2H-WSe2, point defect As_i by r²SCAN+rVV10 with HSE06 band edges (remark: further charges may be stable) => number of unpaired electrons (q = +2) 1, number of unpaired electrons (q = 0) 1, number of unpaired electrons (q = -1) 0.00
alpha-Li3BO3, point defect O_i by r²SCAN with HSE06 band edges (remark: further charges may be stable) => number of unpaired electrons (q = +1) 1, number of unpaired electrons (q = 0) 0.00, number of unpaired electrons (q = -2) 0.00